| compound | system | theory | remark | ¹¹⁵In quadrupolar coupling constant C_Q [MHz] |
|---|---|---|---|---|
| InGaZnO<sub>4</sub> (amorphous, low density, 5.24 g/cm³) | In atom (bonded to 6 O at 2.10 to 2.31 Å), defect-free, quenched sample 3 | LAK on r²SCAN geometries | such values missed their lab check, which had only other elements; a learned potential made the glass | -152 |